Calculated properties

CaAu2Ge2 (I4/mmm) by DFT (r2SCAN) -> reflectance at 450 nm 43 %, reflectance at 550 nm 54 %, reflectance at 633 nm 63 %, reflectance at 650 nm 63 %
CsEu(NH2)3 (C2/c) by DFT (r2SCAN) -> cell volume per atom 14 Å^3/atom
Sc2Mo4Si5 (Ibam) by DFT (r2SCAN) -> absorptive part ε_2 of the interband dielectric function averaged from 800 to 2500 nm 25
C7H4BrNO3 (P21/c) by r2SCAN+rVV10 shifted to the HSE06 gap -> refractive index along the a axis at 589 nm 1.79, b-axis refractive index at 589 nm 1.93, index of refraction at 589 nm for light polarized perpendicular to the ab-plane 2.07
C12H11IN2S (Cc) by r2SCAN+rVV10 shifted to the HSE06 gap -> direct optical absorption onset E_onset at 1 μm⁻¹ 4.07 eV, computed absorption onset relative to the band gap 0.18 eV, direct optical absorption onset E_onset at 10 μm⁻¹ 4.54 eV, linear absorption coefficient (direct transitions, 589 nm) 0.00 per μm, ideal solar cell efficiency η (thickness L = 0.5 μm, direct absorption) 0.0 %
TiCoP (Pnma) by hybrid DFT (HSE06) -> computed electronic band gap 0.0 eV
VCu2 (I4/mmm) by DFT (r2SCAN) -> ε_2 at 0.5 eV excluding the intraband (Drude) term 62, ε_2 at 0.75 eV excluding the intraband (Drude) term 37, ε_2 at 1 eV excluding the intraband (Drude) term 28, ε_2 at 1.25 eV excluding the intraband (Drude) term 25, ε_2 at 1.5 eV excluding the intraband (Drude) term 21, ε_2 at 2 eV excluding the intraband (Drude) term 18
Ti6PdSn (Pm-3) by DFT (r2SCAN) -> ΔE_f -0.3 eV/atom
RaSrCuO3 (C2/m) by hybrid DFT (HSE06) -> computed electronic band gap 2.6 eV
KLiS (P63/mmc) by DFT (r2SCAN) -> unsigned quadrupole coupling constant (QCC) of Li 0.372 MHz, highest Li NQR frequency 0.186 MHz, V_zz at the S nucleus 1.33 ×10²¹ V/m², EFG asymmetry (S) 0.00, unsigned quadrupole coupling constant (QCC) of S 2.24 MHz, highest S NQR frequency 1.12 MHz
LaInGe (P3m1) by DFT (r2SCAN) -> ρλ along the worst axis 78.7 ×10⁻¹⁶ Ω m²
Sc2PuBr6 (C2/m) by r2SCAN+rVV10 shifted to the HSE06 gap -> n_∞ 2.97, electronic part of the relative permittivity (ε_el) 8.81, refractive index at 589 nm 1.69, long-wavelength birefringence 1.162, 589 nm birefringence 1.158, direct optical absorption onset E_onset at 1 μm⁻¹ 0.65 eV
CePdZn (Pnma) by DFT (r2SCAN) -> bulk modulus (K) 73.7 GPa
Fe8O9 (P-1) by r2SCAN+U -> computed electronic band gap 1.3 eV
Ba2Mg6Sn3 (P-62m) by DFT (r2SCAN) -> average Bader volume of Ba 30.5 Å^3, average Bader volume of Mg 12.4 Å^3, average Bader volume of Sn 59.1 Å^3
YCoAl11 (C2/m) by DFT (r2SCAN) -> 11 component of the elastic stiffness tensor in Voigt notation 169 GPa, 12 component of the elastic stiffness tensor in Voigt notation 62.8 GPa, 13 component of the elastic stiffness tensor in Voigt notation 66.8 GPa, 22 component of the elastic stiffness tensor in Voigt notation 180 GPa, 23 component of the elastic stiffness tensor in Voigt notation 79.0 GPa, 33 component of the elastic stiffness tensor in Voigt notation 120 GPa